crystal & space group & method & remark & total magnetic moment per atom [μB/atom] \\
\hline
Ta$_{10}$As$_3$Se$_2$ & Cmme & r2SCAN+rVV10 & - & 0.00 \\
K$_2$NaCrF$_6$ & Fm$\bar{3}$m & r2SCAN+U & the magnetic order is undecided & 0.30 \\
Al$_{36}$IrB$_{11}$N$_{48}$ & P1 & r²SCAN & - & 0.00 \\
CsAg2I3 & Cmcm & r2SCAN+rVV10 & - & 0.00 \\
PbHg$_5$Cd$_{12}$Se$_6$S$_{12}$ & Cm & r2SCAN+rVV10 & - & 0.00 \\
Ba$_2$Pd$_3$PtTl$_2$In$_2$ & Pm & r²SCAN & - & 0.00 \\
Li2AuGeTe4 & I-42m & r2SCAN+rVV10 & - & 0.00 \\
Cu2NbSi & Cmcm & LDA & - & 0.00 \\